{"compound": "delta′-Ti2N", "space_group": "I41/amd", "system": "+2% biaxial strain in the (100) plane, other dimensions held", "method": "GGA-PBEsol", "density of states within about 0.2 eV of the Fermi level [states/eV per atom]": 0.414, "energy relative to the unstrained cell [meV/atom]": 12.88, "mean in-plane stress, positive in tension [GPa]": 8.182}
{"compound": "KCuVN2", "space_group": "P-4m2", "method": "GGA-PBEsol", "density of states within about 0.2 eV of the Fermi level [states/eV per atom]": 0.418, "spin polarisation near the Fermi level [%]": 34.73, "largest spin moment on one atom [μB]": 0.812}
{"compound": "SnSiGe2", "space_group": "Pmm2", "method": "r²SCAN", "remark": "doubtful: the k-mesh, or the interpolation on it, may be too coarse", "density of states within about 0.2 eV of the Fermi level [states/eV per atom]": 0.339}
{"compound": "AuSn8Sb", "space_group": "C222", "system": "+0.75% biaxial strain in the (001) plane", "method": "AM05", "density of states within about 0.2 eV of the Fermi level [states/eV per atom]": 0.469}
{"compound": "Pb2TiMnO6", "space_group": "P4/mmm", "method": "PBE+U", "density of states within about 0.2 eV of the Fermi level [states/eV per atom]": 0.160, "spin polarisation near the Fermi level [%]": 64.18, "largest spin moment on one atom [μB]": 3.170}
{"compound": "TiNbCu3", "space_group": "I4mm", "system": "+1.5% biaxial strain in the (001) plane, other dimensions held", "method": "GGA-PBEsol", "density of states within about 0.2 eV of the Fermi level [states/eV per atom]": 0.598, "spin polarisation near the Fermi level [%]": 2.53, "largest spin moment on one atom [μB]": 0.184, "energy relative to the unstrained cell [meV/atom]": 5.950, "mean in-plane stress, positive in tension [GPa]": 4.867}
{"compound": "Ag3Al", "space_group": "I4/mmm", "system": "on the lattice of Hg3Al", "method": "GGA-PBEsol", "density of states within about 0.2 eV of the Fermi level [states/eV per atom]": 0.297, "mean Fermi velocity [10⁵ m/s]": 8.867}
{"compound": "TaPtS4", "space_group": "P2/m", "method": "LDA", "density of states within about 0.2 eV of the Fermi level [states/eV per atom]": 0.556}
{"compound": "In2Mn2N3Cl3", "space_group": "P-6m2", "system": "on the lattice of Y2Mn2N3Cl3", "method": "LDA", "density of states within about 0.2 eV of the Fermi level [states/eV per atom]": 0.197, "spin polarisation near the Fermi level [%]": 62.80, "largest spin moment on one atom [μB]": 4.049}
{"compound": "SiC", "space_group": "Cm", "system": "+0.8% uniaxial strain along [010]", "method": "GGA-PBE", "density of states within about 0.2 eV of the Fermi level [states/eV per atom]": 0.196, "energy relative to the unstrained cell [meV/atom]": 0.544, "uniaxial stress, positive in tension [GPa]": 1.933}
{"compound": "Zn2PH", "space_group": "P-6m2", "system": "at 2 GPa", "method": "LDA", "density of states within about 0.2 eV of the Fermi level [states/eV per atom]": 0.084}
{"compound": "TiWCS", "space_group": "P-6m2", "system": "on the lattice of TiWNS", "method": "GGA-PBEsol", "density of states within about 0.2 eV of the Fermi level [states/eV per atom]": 0.419}
{"compound": "Ir6TaGeSi", "space_group": "P-6", "method": "LDA", "density of states within about 0.2 eV of the Fermi level [states/eV per atom]": 0.668}
{"compound": "Zr4WSi5", "space_group": "R-3m", "system": "at 4 GPa", "method": "GGA-PBEsol", "remark": "doubtful", "density of states within about 0.2 eV of the Fermi level [states/eV per atom]": 0.390}
{"compound": "MoSn", "space_group": "P213", "method": "TPSS", "density of states within about 0.2 eV of the Fermi level [states/eV per atom]": 0.953}
{"compound": "iridium disulfide", "space_group": "Pnnm", "method": "GGA-PBEsol", "density of states within about 0.2 eV of the Fermi level [states/eV per atom]": 0.780}
{"compound": "SnMoS2Se2", "space_group": "P3m1", "system": "+1.6% biaxial strain in the (0001) plane", "method": "rVV10", "density of states within about 0.2 eV of the Fermi level [states/eV per atom]": 0.270, "energy relative to the unstrained cell [meV/atom]": 4.645, "mean in-plane stress, positive in tension [GPa]": 2.165}
{"compound": "Ru2NiAl3", "space_group": "Cmmm", "system": "-1.5% biaxial strain in the (001) plane", "method": "LDA", "remark": "doubtful: the average over energy may be far from the value at the Fermi level itself, and can even change the other way", "density of states within about 0.2 eV of the Fermi level [states/eV per atom]": 0.243}
{"compound": "CoCu", "space_group": "R-3m", "method": "PW91", "density of states within about 0.2 eV of the Fermi level [states/eV per atom]": 0.929, "mean Fermi velocity [10⁵ m/s]": 3.541, "spin polarisation near the Fermi level [%]": -62.93, "largest spin moment on one atom [μB]": 1.559}
{"compound": "TiMoSeTe3", "space_group": "P3m1", "system": "-1.5% uniaxial strain along [11-20]", "method": "rev-vdW-DF2", "density of states within about 0.2 eV of the Fermi level [states/eV per atom]": 0.344, "energy relative to the unstrained cell [meV/atom]": 0.820, "uniaxial stress, positive in tension [GPa]": -0.579}
{"compound": "Ga2Al2N3Sb", "space_group": "Pm", "system": "-1.5% biaxial strain in the (001) plane", "method": "LAK", "density of states within about 0.2 eV of the Fermi level [states/eV per atom]": 0.081}
{"compound": "Hf3Ge2", "space_group": "P4/mbm", "system": "+3.6% uniaxial strain along [110]", "method": "GGA-PBEsol", "density of states within about 0.2 eV of the Fermi level [states/eV per atom]": 0.682, "energy relative to the unstrained cell [meV/atom]": 13.76, "uniaxial stress, positive in tension [GPa]": 6.293}
{"compound": "Pd5ZnSe", "space_group": "P4/mmm", "method": "GGA-PBE", "density of states within about 0.2 eV of the Fermi level [states/eV per atom]": 0.254}
{"compound": "TaW2", "space_group": "Fmmm", "system": "-2% uniaxial strain along [100]", "method": "GGA-PBEsol", "density of states within about 0.2 eV of the Fermi level [states/eV per atom]": 0.433, "mean Fermi velocity [10⁵ m/s]": 8.079, "energy relative to the unstrained cell [meV/atom]": 7.613, "uniaxial stress, positive in tension [GPa]": -7.558}